{"formula": "low-cristobalite SiO2(101) (single-silanol coverage: 4.9 nm⁻²)", "case": "band of the O-H stretch of weakly hydrogen-bonded OH bonded to Si (the higher in wavenumber of 2 such; 2 modes per cell) at the reacting site before the step O-SiMe3* + Si2Cl6 → O-Si(SiCl3)Cl2* + SiMe3Cl (earlier: SiMe3(NMe2) binds at O-H and loses NMe2 as HNMe2; SiCl3 = trichlorosilyl), cell covering 1.6 square nanometres", "xc": "DFT-PBEsol", "average length of the stretching bonds [angstrom]": 0.980}
{"formula": "OH-terminated α-Al2O3(0001) with 15.3 bridging OH nm⁻²", "case": "band of the bend of OH bonded to two Al (the 3rd highest in wavenumber of 3 such; 4 modes per cell) at the reacting site after the step O-H* + O-MoF5* → (O)2MoF4* + HF (earlier: MoF6 binds at O-H and loses F as HF), cell covering 1.4 square nanometres", "xc": "r2SCAN+rVV10", "remark": "not checked against measurements; the product may have lower forms", "surface-normal component of the infrared intensity per cell [km/mol]": 120}
{"formula": "fluorinated monoclinic HfO2(-111), with 18.3 F per nm²", "case": "ligand transfer F* + SiHCl(CH3)2 → H* + SiFCl(CH3)2, which hands H to a top Hf atom (originally bonded to 5 F and 3 O), 1.31 nm² cell", "xc": "r2SCAN+rVV10", "remark": "this method missed its lab check on barriers; the product has a lower form; the starting site has a lower form; the surface is metastable, as it has a lower form", "overall energy barrier, desorption included (largest energy rise from any state to any later state) [eV]": 1.44}